DFT results

* Cr$_2$Rh$_5$ (#15): r2SCAN E$_f$ -0.11 eV atom⁻¹
* H$_5$As$_3$O$_{10}$ (#2), (010) slab: r2SCAN+rVV10 E$_{surf}$ 0.31 J/m²